First-principles data

- tetragonal ZrNbC2 in P4/mmm: DFT-r2SCAN interband contribution to ε_2 at 3 eV 13, interband contribution to ε_2 at 5 eV 12
- Cu5Au4Zn in C2/m: DFT-r2SCAN interband contribution to ε_2 at 0.5 eV 75, interband contribution to ε_2 at 0.75 eV 23, interband contribution to ε_2 at 1 eV 11, interband contribution to ε_2 at 1.25 eV 6.4, interband contribution to ε_2 at 1.5 eV 4.1, interband contribution to ε_2 at 2 eV 5.7
- orthorhombic LaZn4Ga2 in Cmmm: DFT-r2SCAN interband contribution to ε_2 at 3 eV 20, interband contribution to ε_2 at 5 eV 5.6
- tetragonal BaPdSn3 in I4mm: DFT-r2SCAN interband contribution to ε_2 at 0.5 eV 42, interband contribution to ε_2 at 0.75 eV 42, interband contribution to ε_2 at 1 eV 21, interband contribution to ε_2 at 1.25 eV 16, interband contribution to ε_2 at 1.5 eV 17, interband contribution to ε_2 at 2 eV 22
- tetragonal LaAu4Sn6 in I-42m: DFT-r2SCAN interband contribution to ε_2 at 3 eV 14, interband contribution to ε_2 at 5 eV 4.2
- tetragonal Ti2Ni2Ir2ZnAl in P-4m2: DFT-r2SCAN interband contribution to ε_2 at 3 eV 18, interband contribution to ε_2 at 5 eV 8.6
- tetragonal LaHfZrIr2 in I-4m2: DFT-r2SCAN interband contribution to ε_2 at 3 eV 13, interband contribution to ε_2 at 5 eV 13
- cubic MoCr4Ga in F-43m: DFT-r2SCAN interband contribution to ε_2 at 0.5 eV 36, interband contribution to ε_2 at 0.75 eV 18, interband contribution to ε_2 at 1 eV 30, interband contribution to ε_2 at 1.25 eV 51, interband contribution to ε_2 at 1.5 eV 62, interband contribution to ε_2 at 2 eV 31